Crystal & Space group & Case & Theory & Remark & Result \\
\hline
tantalum nitride & P$\bar{6}$2m & C at an interstitial site, lowest-energy site, C referenced to CH$_{4}$ with H$_{2}$ as by-product & r²SCAN+rVV10 on rescaled r²SCAN geometries & not checked against measurements; the lowest interstitial has a host atom off its site, which may take a high barrier to reach; in the undisturbed crystal it would dissolve less, bind to vacancies much more strongly and perhaps move faster & energy of solution ΔE$_{sol}$ (ZPE not included) 3.21 eV; dissolution energy with r2SCAN zero-point correction 2.68 eV \\
gas-phase abstraction Ni(Me-amd)2 + H → Ni(CH3NC(CH2)NCH3)(Me-amd) + H2 & - & Me-amd: N,N'-dimethylacetamidinate & ωB97X-D3(BJ) & - & activation entropy at 298 K and 1 bar relative to the separated reactants on the doublet surface -94.4 J/(mol K); ZPE(TS) − ΣZPE(isolated reactants) for the doublet path -6.6 kJ/mol \\
amorphous In-Ga-Zn-O (In:Ga:Zn = 2:1:2) & - & O atom (bonded to 1 In and 3 Zn; 2.52 Å from the defect) at an O vacancy holding one H (charge -1; as H on metal; the missing O was bonded to 1 Ga and 3 Zn; nearest metals Zn at 1.7 Å, Ga at 2.1 Å, Zn at 2.5 Å, Zn at 2.8 Å and In at 2.8 Å) & r²SCAN & such values missed their lab check; a learned potential made the glass; it may ionize in a larger cell; metals trap two of the electrons, and in HSE06 such forms are almost never as stable as charge +1 & electric quadrupole coupling constant C_Q of the O-17 nucleus 1.63 MHz; asymmetry parameter η of the electric field gradient tensor 0.40 \\
reactant complex of the gas-phase protolysis Ta((CH3)3CN)(N(CH3)2)3 + H2O2 → Ta((CH3)3CN)(N(CH3)2)2(OOH) + HN(CH3)2 & - & multiplicity = 1 & ωB97M-V//ωB97X-D3(BJ) & not checked against measurements & H$_{rel}$ (298 K, separated reactants as zero) -35.5 kJ/mol \\